Formula, Symmetry, System, Theory, E_strain [meV per atom], Average in-plane stress (tensile positive) [GPa]
K3TaNb2O9, "Cm, monoclinic", "+2% biaxial strain parallel to (100), zero out-of-plane strain", MACE-MPA-0 (machine-learned potential), 7.746, 4.295